crystal  space group  case  theory  remark  result
Ag2ZnSiO4  Pc  -  hybrid DFT (HSE06)  -  calculated energy gap 2.2 eV
LiScSiO4  Pnma  -  DD-RSH-CAM  -  calculated energy gap 8.9 eV
SnIrSe  Pbca  -  DFT (r2SCAN)  -  energy separation between the CBM and the opposite-spin conduction band edge 0.00 eV; splitting between the lowest and next conduction bands at the conduction band minimum 0.19 eV; smallest separation ΔE_min to the next band for near-edge hole states 0.14 eV; minimum eigenvalue of the hole effective-mass tensor 0.34 m_e; largest principal effective mass of holes 2.17 m_e; absolute VBM offset between spin channels 0.00 eV
FeB-type titanium monosilicide  -  isolated As solute atom  DFT (r2SCAN)  -  dilute heat of solution of As -0.34 eV; solution energy of As at the solubility limit 0.77 eV; As solute misfit volume ΔV 1.9 Å^3
Mg2Pd3Au  P2_1/m  slab: large  RPBE  −1.30 eV on another face  DFT-RPBE CO adsorption energy -1.09 eV
Fe3Ni13  Im-3m  -  DFT (r2SCAN)  -  largest atomic magnetic moment 3.16 μ_B; magnetisation μ0M 1.25 T; absolute value of the spin polarization at EF 61 %; energy advantage of parallel spin alignment over the best alternative arrangement 66 meV per magnetic atom
GeSbSe  C2/m  -  r2SCAN+D4  -  shear modulus 14 GPa; tensile modulus 35 GPa
MgHgCd2S4  I-42m  neutral Cd-site vacancy, under cadmium-rich conditions  r2SCAN+rVV10  -  formation enthalpy 4.2 eV